α-cristobalite SiO<sub>2</sub>(101) with a single-silanol density of 4.9 nm⁻², band of the O-H stretch of OH bonded to Si (the lower in wavenumber of 2 such; one mode per cell) at the reacting site after the step Zn-O-H* + HfCl4 → Zn-O-HfCl3* + HCl (earlier: ZnMe2 binds at O-H and loses Me as CH4, then H2O replaces the grafted group's Me with OH, releasing CH4), computational cell 1.6 nm² in area
functional: r2SCAN+rVV10
remark: not checked against measurements; the product may have lower forms
infrared intensity (per cell, field normal to the surface): 60 km/mol